Crystal & Space group & Functional & Result & measured \\
\hline
MgGa & I4₁/a & DFT (r2SCAN) & mass per unit volume 4.12 g/cm^3; decomposition energy (negative if stable) 8 meV per atom; atomisation energy per atom 2.44 eV atom⁻¹; DOS at the Fermi level 0.31 per eV per atom & - \\
ScAlCO & R3̄m & r2SCAN+rVV10 & mass per unit volume 3.59 g/cm^3; decomposition energy (negative if stable) 15 meV per atom; atomisation energy per atom 6.58 eV atom⁻¹ & - \\
ordered Hg₀.₂₅Cd₀.₇₅Se & P4̄3m & r2SCAN+rVV10 & mass per unit volume 6.20 g/cm^3; decomposition energy (negative if stable) 9 meV per atom; atomisation energy per atom 2.53 eV atom⁻¹ & - \\
Ba2NiZn & P63/mmc & r2SCAN+rVV10 & mass per unit volume 4.75 g/cm^3; decomposition energy (negative if stable) 45 meV per atom; atomisation energy per atom 2.85 eV atom⁻¹; DOS at the Fermi level 0.62 per eV per atom & - \\
LiUO₂(PO₄)·4H₂O & P4/n & r2SCAN+rVV10 & mass per unit volume 3.47 g/cm^3; decomposition energy (negative if stable) -18 meV per atom; atomisation energy per atom 4.64 eV atom⁻¹ & - \\
Na2GeO3 & Cmc21 & DFT (r2SCAN) & mass per unit volume 3.36 g/cm^3; decomposition energy (negative if stable) -60 meV per atom; atomisation energy per atom 4.37 eV atom⁻¹ & density 3.31 g/cm³ (295 K) \\
RuN & F-43m & DFT (r2SCAN) & mass per unit volume 8.25 g/cm^3; decomposition energy (negative if stable) 169 meV per atom; atomisation energy per atom 5.37 eV atom⁻¹; DOS at the Fermi level 0.53 per eV per atom & - \\
AuGaI₄ & P2/c & optB86b-vdW & mass per unit volume 5.43 g/cm^3; decomposition energy (negative if stable) 49 meV per atom & - \\
pyrite-type MgSe₂ & Pa3̄ & r2SCAN+rVV10 & mass per unit volume 4.53 g/cm^3; decomposition energy (negative if stable) -22 meV per atom; atomisation energy per atom 3.41 eV atom⁻¹ & - \\
Ru₄ZnSi₃ & P4/mmm & DFT (r2SCAN) & mass per unit volume 9.20 g/cm^3; decomposition energy (negative if stable) 7 meV per atom; atomisation energy per atom 5.63 eV atom⁻¹; DOS at the Fermi level 0.44 per eV per atom & - \\
Zr₂FeCo₃ & R3̄m & DFT (r2SCAN) & mass per unit volume 8.05 g/cm^3; decomposition energy (negative if stable) 68 meV per atom; atomisation energy per atom 5.25 eV atom⁻¹; DOS at the Fermi level 0.73 per eV per atom & - \\
Mg3InN & Pm-3m & DFT (r2SCAN) & mass per unit volume 4.04 g/cm^3; decomposition energy (negative if stable) 99 meV per atom; atomisation energy per atom 2.89 eV atom⁻¹; DOS at the Fermi level 0.26 per eV per atom & - \\
CaNi₂F₆ & P3̄1m & r2SCAN+U & mass per unit volume 3.95 g/cm^3; decomposition energy (negative if stable) 15 meV per atom & - \\
Y₂Ru & Pnma & DFT (r2SCAN) & mass per unit volume 6.41 g/cm^3; decomposition energy (negative if stable) 46 meV per atom; atomisation energy per atom 5.13 eV atom⁻¹; DOS at the Fermi level 0.40 per eV per atom & - \\
LaRh₃PtB & P6/mmm & DFT (r2SCAN) & mass per unit volume 11.40 g/cm^3; decomposition energy (negative if stable) -7 meV per atom; atomisation energy per atom 6.07 eV atom⁻¹; DOS at the Fermi level 0.80 per eV per atom & - \\
Hf₂Zn & I4/mmm & DFT (r2SCAN) & mass per unit volume 11.98 g/cm^3; decomposition energy (negative if stable) -14 meV per atom; atomisation energy per atom 4.93 eV atom⁻¹; DOS at the Fermi level 0.67 per eV per atom & - \\